Within GGA-PBEsol, beta-MoB (space group Cmcm) (+1.6% biaxial strain in the (001) plane, other dimensions held) is found to have a density of states within about 0.2 eV of the Fermi level of 0.483 states/eV per atom, a mean Fermi velocity of 5.603 10⁵ m/s, an energy relative to the unstrained cell of 12.01 meV/atom and a mean in-plane stress, positive in tension of 11.30 GPa.
Within r²SCAN+rVV10, ordered PbGe₀.₅Si₃.₅ (space group R3m) is found to have a density of states within about 0.2 eV of the Fermi level of 0.092 states/eV per atom.
Pt₂CuAl₂ (space group P3m1) (in the unit cell of Ni₂CuAl₂) was studied in HSE, where its density of states within about 0.2 eV of the Fermi level equals 0.332 states/eV per atom.
Within r²SCAN+rVV10, ZrAg₅ (space group Cmmm) (in the unit cell of ZrPd₅) is found to have a density of states within about 0.2 eV of the Fermi level of 0.602 states/eV per atom.
Within GGA-PBEsol, ScHfSnN (space group P-6m2) is found to have a density of states within about 0.2 eV of the Fermi level of 0.346 states/eV per atom, a shear modulus (Hill average) of 88.12 GPa, a Young's modulus (Hill average) of 218.3 GPa, an elastic constant C11 of 251.1 GPa, an elastic constant C12 of 71.45 GPa and an elastic constant C13 of 89.16 GPa.
Within r²SCAN, Ir2Si (space group I4/mmm) (on the lattice of Pt2Si) is found to have a density of states within about 0.2 eV of the Fermi level of 0.796 states/eV per atom and a mean Fermi velocity of 6.650 10⁵ m/s.
Zr₃Ti₃Ga₂P (space group P-62m) was studied in r²SCAN, where its density of states within about 0.2 eV of the Fermi level equals 0.655 states/eV per atom.
Within DFT-LDA, CoPtGe (space group F-43m) is found to have a density of states within about 0.2 eV of the Fermi level of 0.600 states/eV per atom and a mean Fermi velocity of 4.758 10⁵ m/s.
Within r²SCAN, Sn₂GePb₇ (space group R3m) is found to have a density of states within about 0.2 eV of the Fermi level of 0.211 states/eV per atom.
Within TM, ScZrCuZn (space group P4mm) (in the unit cell of ScZrAuZn) is found to have a density of states within about 0.2 eV of the Fermi level of 1.235 states/eV per atom and a mean Fermi velocity of 1.873 10⁵ m/s.
Ta₂NbTi₃C₃ (space group P3m1) (in the unit cell of Ta₂NbMo₃C₃) was studied in GGA-PBEsol, where its density of states within about 0.2 eV of the Fermi level equals 0.976 states/eV per atom.
hcp Au (space group P63/mmc) was studied in DFT-LDA, where its density of states within about 0.2 eV of the Fermi level equals 0.296 states/eV per atom and its mean Fermi velocity equals 12.95 10⁵ m/s.
Fe₂CrCSn (space group P4/mmm) (+3% [001] uniaxial strain) was studied in r²SCAN+rVV10, where its density of states within about 0.2 eV of the Fermi level equals 0.683 states/eV per atom, its spin polarisation near the Fermi level equals -11.22 % and its largest spin moment on one atom equals 2.803 μB.
ScIr₂CuB₂ (space group Cmmm) was studied in MS0, where its density of states within about 0.2 eV of the Fermi level equals 0.448 states/eV per atom.
Within MS-PBEl, PtIr2CuAl4 (space group P4mm) is found to have a density of states within about 0.2 eV of the Fermi level of 0.284 states/eV per atom.
Within HSE03, TaHfInC (space group P-6m2) (in the unit cell of TaNbInC) is found to have a density of states within about 0.2 eV of the Fermi level of 0.263 states/eV per atom.